r2SCAN meta-GGA run on CoBe₃S₄ (P3m1) finished: phonon mean free path at which the normalized cumulative κ_L reaches 0.5 (BTE with r2SCAN, T = 300 K) = 68.9 nm, four-phonon contribution to the total scattering rate of heat-carrying phonons at 300 K (BTE, r2SCAN) = 8.7 %
DFT (PBEsol) run on Hf₂O (P3̄1m) finished: mass density = 13.79 g/cc, ΔE vs. competing phases = 5 meV atom⁻¹, density of states at the Fermi level = 0.28 per eV per atom